Simulation summary

r2SCAN+rVV10 gives In$_{2}$TeS$_{2}$ (Cc, #9) a shear modulus of 12 GPa and a Young's modulus of 32 GPa.